According to RPBE//rev-vdW-DF2, the reaction N2H4* + O* → NH2NH* + OH* on the Mo(110) surface (remark: not checked against measurements) has a reaction energy relative to isolated adsorbed species, without coadsorbate interactions of -0.02 eV.

At the r²SCAN+rVV10 level, indium-doped wurtzite GaN (33.3% of cation sites) ((0001) film at +1% biaxial strain, one quasi-random Ga32In16N48 cell) (remark: not checked against measurements) shows a stiffened longitudinal acoustic velocity along c of 7.06 km/s.

According to HISS, an O vacancy near the interface of amorphous La2O3 on amorphous SiO2 (1.8 Å into the amorphous La2O3 from interface 1, total charge 0, reaction: the O vacancy + H2 → 2 H on its cations) (remark: one path at one site in one model; the products have a lower arrangement; a lower spin state wasn't relaxed; not checked against measurements) has a backward barrier of 2.80 eV.

According to PBEsol on HSE06 geometries, N on Ge's site in diamond-cubic Ge (space group Fd-3m) (at the measured lattice, charge 0, spin 1/2, about C3v symmetry, nucleus: Ge with 4 Ge at 2.45 to 2.48 Å, 4.21 Å from the atom with the most spin, mean of 6 alike) (remark: probably depends on the cell's size; sensitive to the k-mesh; rough, as it's sensitive to the k-mesh; the isotropic part lacks core polarization) has an a_iso(⁷³Ge) of -13.8 MHz and a ⁷³Ge axial hyperfine parameter b (defined by A∥ = a + 2b) of -0.47 MHz.

At the HSE06 on r²SCAN+rVV10 geometries level, polar orthorhombic HfO2 (space group Pca2_1) with 12.5% of the cations replaced by Lu and 12.5% by Nb (stress-free, one quasi-random Hf24Lu4Nb4O64 cell, lowest unconstrained path found for polarization reversal in 32 formula units) shows a calculated bandgap energy (at the transition state) of 4.70 eV.

According to ωB97X-D3(BJ), gaseous CoCl2(PMe3)⁺ (triplet, cation of: dichloro(trimethylphosphine)cobalt) has a vibrational zero-point energy of 3.231 eV.

At the r²SCAN+rVV10 level, SiMe3(NMe2) adsorbed on hydroxylated wurtzite ZnO(0001), with 5.6 bridging OH per nm² (coverage 0.92 per nm², intact) (remark: not checked against measurements; the slab has an unscreened polarization field; a bond of the surface opens) shows an adsorption energy (negative if bound) of -1.00 eV.

At the LC-ωPBE-D3(BJ)/SMD//B3LYP-D4 level, oxidation by aqueous peracetic acid (PAA) of the Ge–Ge bond in germanium modeled as a GeHF2–GeH3 cluster (3 further explicit waters, etchant at 1 mol/L, an alternative to the lowest path found, one-step oxidation) (remark: this method missed its lab check; ωB97M-V's barriers for Ge and SiGe are far above those from measured etch rates) shows a ΔG‡(25 °C, largest rise from reactants or any earlier minimum) of 141.5 kJ mol⁻¹.

According to RPBE on rescaled r²SCAN geometries, a freestanding NW (wire axis ∥ [110], D = 1.26 nm) of tetragonal MoSi2 (space group #139) (42 atoms per repeat, as Mo14Si28) (remark: not checked against measurements) has an energy per atom relative to the bulk crystal at 0 K of 0.576 eV per atom and an excess energy per unit nominal surface area at 0 K of 2.13 J/m2.

At the r²SCAN-D4//ωB97X-D3(BJ) level, the reaction SiF2(NCO)(g) → SiF2(g) + NCO(g) (remark: not checked against measurements) shows a bond dissociation energy at 0 K of 3.23 eV.

At the DFT (LDA) level, wurtzite AlN doped with B (8.33% of all cation sites), with the dopants restricted to alternating c-planes (stress-free, Al44B4N48 cell) (remark: the same calculation in r2SCAN+rVV10 missed its lab check) shows a k_t² of 7.3 %.

At the harmonic transition-state theory on RPBE//rev-vdW-DF2 level, the reaction CHNH2* → NH2* + CH* on N-terminated ε-TaN(10-11) shows a log₁₀ of the forward rate constant kf (s⁻¹) at 200 °C of 9.6, a log₁₀ of the forward rate constant kf (s⁻¹) at 300 °C of 10.3, a log₁₀ of the forward rate constant kf (s⁻¹) at 400 °C of 10.7 and a log10 of the reverse rate constant in s⁻¹ at 300 °C, per site at unit coverages of -3.6.

According to r²SCAN on HSE06 geometries, F on O's site next to a vacancy of Si in alpha-quartz SiO2 (space group P3221) (charge -2, spin 1/2, about C1 symmetry, nucleus: O with 1 Si at 1.58 Å, 2.29 Å from the atom with the most spin) (remark: HSE06, which gave the structure, may spread the hole too far; in a test radical the isotropic part was over 25% off the all-electron value) has an isotropic ¹⁷O HFCC of -133 MHz and a ¹⁷O anisotropic HFCC A_aniso (A∥ = A_iso + 2A_aniso) of -51.7 MHz.

According to r²SCAN-D4/SMD//B3LYP-D4, the aqueous cleavage of the Si-C bond of Si(OH)3-C2H5 (a cluster model of a low-k film, as made or after a plasma) by water (3 further explicit waters, in pure water, dissociative path) (remark: this method missed its lab check) has a ΔG‡(25 °C, largest rise from reactants or any earlier minimum) of 178.0 kJ mol⁻¹ and a log10 of the Eyring rate constant per bond (s⁻¹) in pure water at 25 °C of -18.4.

At the HSE06 ΔSCF on r²SCAN+rVV10 geometries level, an N atom (in C6H19HfN4; bonded to H, N and Hf; accepting an H bond from N) of the adsorbed product of the step N-Hf(NEtMe)3* + N2H4 → N-Hf(NEtMe)2(NHNH2)* + HNEtMe (earlier: Hf(NEtMe)4 binds at N-H and loses NEtMe as HNEtMe) on β-Si3N4(0001) surface with 6.0 NH2 and 6.0 NH groups per nm² (coverage 0.67 per nm²) (remark: not checked against measurements; the product may have lower forms) shows a N 1s CLS vs. the N site with 2 H and one N as bonded neighbors in gas-phase N2H4 of -3.88 eV.

According to harmonic transition-state theory on rev-vdW-DF2, the MoO(NH2)(OH)(ad) → MoO(H2O)(NH)(ad) step on the Mo/N termination of β-Mo2N(001) (remark: this method missed its lab check on barriers) has a log₁₀ of the forward rate constant kf (s⁻¹) at 200 °C of 1.1, a log₁₀ of the forward rate constant kf (s⁻¹) at 300 °C of 3.3, a log₁₀ of the forward rate constant kf (s⁻¹) at 400 °C of 4.9 and a log10 of the reverse rate constant in s⁻¹ at 300 °C of 8.5.

At the r²SCAN (VASP) level, Pd on Sc's site at the antiphase boundary on (111) in Al3Sc (space group Pm-3m) (with a shift of 1/2[1-10]) shows a relaxation volume far from the fault of -2.4 Å^3.

According to LAK on r²SCAN geometries, an O atom (bonded to 1 In, 1 Ga and 2 Zn; 2.50 Å from the defect) at interstitial H (charge -1; as H on metal; nearest metals Ga at 1.6 Å, In at 2.5 Å, In at 2.5 Å, Zn at 2.6 Å and Ga at 2.6 Å) in amorphous InGaZnO4 of low density (5.53 g/cm³) (remark: such values missed their lab check; a learned potential made the glass; usually not the lowest form at this charge) has a C_Q(¹⁷O) of 2.08 MHz.

According to r²SCAN-D4//ωB97X-D3(BJ), the gas-phase reaction MoO2Br2 + B(OH)(OSiH3)2 → MoO(OB(OSiH3)2)(OH)Br2 (second reactant: a molecular model of boron's hydroxyl; surface modeled: silica) (remark: not checked against measurements) has an enthalpy change from reactants to products at 298 K of -6.3 kJ mol⁻¹.

According to HSE06 on r²SCAN geometries, an O atom (bonded to 1 In and 2 Ga; 2.25 Å from the defect) at interstitial H (charge +1; as a hydroxyl; nearest metals Ga at 2.4 Å, In at 2.7 Å, Ga at 2.8 Å, Ga at 3.0 Å and In at 3.2 Å) in amorphous In-Ga mixed oxide with a molar In-to-Ga ratio of 2:1 (remark: such values missed their lab check; a learned potential made the glass) has a C_Q(¹⁷O) of 6.36 MHz.

At the HSE06 on r²SCAN geometries level, an In atom (bonded to 6 O; 3.26 Å from the defect) at interstitial H (charge -1; as H on metal; nearest metals Ga at 1.7 Å, Ga at 1.8 Å, Ga at 2.3 Å, Ga at 2.8 Å and In at 3.3 Å) in amorphous In-Ga mixed oxide with a molar In-to-Ga ratio of 1:5 (remark: such values missed their lab check, which had only other elements; a learned potential made the glass; usually not the lowest form at this charge) shows a C_Q(¹¹⁵In) of -255 MHz.

At the ωB97M-V//ωB97X-D3(BJ) level, the gas-phase dissociation BH3(NH3)⁺ → BH3⁺ + NH3 (remark: not checked against measurements) shows a dissociation energy (T = 0 K) of 3.87 eV.

At the r²SCAN+rVV10//rev-vdW-DF2 level, NO(ads) on Ir(111) (remark: the same calculation in rev-vdW-DF2 missed its lab check on binding energies) shows a Gibbs free energy change on adsorption (harmonic) at 200 °C and 10 Pa of -1.01 eV, a Gibbs free energy change on adsorption (harmonic) at 300 °C and 10 Pa of -0.76 eV and a Gibbs free energy change on adsorption (harmonic) at 400 °C and 10 Pa of -0.51 eV.

According to r²SCAN+rVV10, a full inhibitor layer of benzotriazole (bound by benzotriazole + OH* → C6H4N3* + H2O) on a-HfO2 with an OH site density of 6.7 sites/nm² (1.19 nm² cell, 4.2 molecules per nm²) (remark: one patch of a glass that a learned potential made) has a mean d(N-Hf) of the bonds to the surface of 2.37 angstrom, a mean fragment charge (Bader) for the largest adsorbed piece of a molecule of -0.73 e and a change in cell dipole moment relative to the uninhibited surface, positive with the positive end outward of 0.21 e Å.

According to B3LYP-D4/C-PCM, the fifth transition state in the aqueous cleavage of the Si-N bond of Si(NH2)2F-NHSiH3 (a cluster model of silicon nitride) by HF (3 further explicit waters, etchant at 1 mol/L, associative path; at this point: H transfer) has a length of the Si–N bond to the leaving group of 2.022 angstrom and a magnitude of the imaginary vibrational frequency of 1008 cm⁻¹.

At the r²SCAN+rVV10 level, SiH4 on clean α-Al2O3(0001) (coverage 0.73 per nm², intact) (remark: not checked against measurements; at best metastable, as a reacted form is lower in r2SCAN+rVV10) shows an adsorption energy (negative if bound) of -0.54 eV.

According to LAK with a full core hole on r²SCAN geometries, an O atom (of a hydroxyl; neighbours In at 2.20 Å (which has 5 O), In at 2.27 Å (6 O), In at 2.42 Å (6 O); H at 0.970 Å; 0.97 Å from the defect) at interstitial H (charge +1; as a hydroxyl; nearest metals In at 2.6 Å, In at 2.7 Å, In at 2.7 Å, Zn at 2.8 Å and Ga at 3.2 Å) in amorphous In-Ga-Zn-O (In:Ga:Zn = 2:1:1) (1 eV broadening, energy scale calibrated to ZnO's measured peak) (remark: such values missed their lab check; a learned potential made the glass) has an O K-edge absorption threshold (taken at a cross-section of 0.25 Mb) of 532.90 eV, a centroid energy of the O K-edge absorption spectrum between 528 and 548 eV of 539.12 eV, a position of the 1st of 2 absorption peaks at the O K edge of 534.4 eV and an energy position of oxygen K-edge XANES peak 2 of 2 of 537.9 eV.

At the scalar-relativistic MP2 level, an isolated pair of neutral Be and Cr atoms (lowest electronic state found, classical scattering by the repulsive part of the potential, by centre-of-mass energy) (remark: not checked against measurements) shows a transport cross-section σtr at E = 100 eV of 1.69 Å², a transport cross-section σtr at E = 300 eV of 0.892 Å², a transport cross-section σtr at E = 1000 eV of 0.364 Å² and a transport cross-section σtr at E = 3000 eV of 0.141 Å².

At the HSE06 on r²SCAN geometries level, glide on (0001) with slip vector 1/3[-1100] in hexagonal SiC (space group #186) (4H polytype, in the glide set, under 3% tensile strain along the plane's normal, counting the work against that constant stress) (remark: not checked against measurements) shows an unstable stacking fault energy γ_usf with relaxation only normal to the slip plane of 3007 mJ/m² and a generalized stacking fault energy (GSFE) at the end of the slip path, relaxed only normal to the fault plane of 13.7 mJ/m².

At the optB88-vdW//r²SCAN+rVV10 level, the reaction [C4H9O3P]H* + Ru(EtCp)2 → [C4H9O3P]Ru(EtCp)* + EtCpH (Ru(EtCp)2 = bis(ethylcyclopentadienyl)ruthenium) at a full inhibitor layer of butylphosphonic acid (bound by BuPO3H2 + OH* → PC4H10O3* + H2O; 4.7 per nm²), less one molecule per cell, on a-Ta2O5 with an OH site density of 4.7 sites/nm² (1.27 nm² cell) (remark: not checked against measurements; one patch of a glass that a learned potential made; the reference layer relaxed to a lower form; the separated products may be too high; the slab has a lower form) shows an overall energy change of reaction from isolated reactants to isolated products of 1.64 eV.

According to optB88-vdW//r²SCAN+rVV10, an inhibitor layer of (dimethylamino)trimethylsilane (bound by SiMe3(NMe2) → SiC5H14N* + ½ H2) on clean Cu(110) (1.08 nm² cell) (remark: r2SCAN+rVV10 missed its lab check on layers' densities and losses) has an areal density at saturation (limit: no sites left, or further molecules bound more than 0.5 eV less strongly than the first) of 1.9 molecules per nm².

At the PBEsol ΔSCF on r²SCAN+rVV10 geometries level, a C atom (in C5MoO5; bonded to O and Mo; one of 5 alike) of the adsorbed product of the step Mo(CO)6 → Mo(CO)5* + CO* on bare Al(111) (coverage 0.91 per nm²) (remark: not checked against measurements; the product may have lower forms) shows a C 1s core-level shift (work function of the adsorbate-free surface added) with respect to C bound to O and Mo in gaseous molybdenum hexacarbonyl of -3.01 eV.